When Y2Sc2BiSe3 (Cmmm) is calculated with WC, the density of states within about 0.2 eV of the Fermi level is 0.505 states/eV per atom.

We ran r²SCAN+D3(BJ) on C$_3$H$_9$ClGe (P2$_1$/m) and found that its volume is 11 Å³/atom.